Calculated properties

Crystal, Symmetry, System, Theory, "Cl vibrational energy ħω (lowest of three modes, frozen host lattice) [meV]", "Cl LVM energy (middle of 3 modes, fixed host) [meV]", Highest Cl vibrational frequency ħω in the rigid-lattice approximation [meV]
Pd2Si, "P-62m, #189", "Cl at an interstitial site, lowest-energy site, Cl coordinated by 9 Pd and 2 Si, host Si pushed off lattice sites", r²SCAN, 15, 27, 27
Ti, P63/mmc, "interstitial Cl, most stable site, Cl next to 6 Ti", r²SCAN, 42, 42, 46
RuTi, "Pm-3m, #221", "Cl bound to the Ru vacancy, Cl with 4 Ti and 1 Ru neighbors", r²SCAN, 29, 35, 35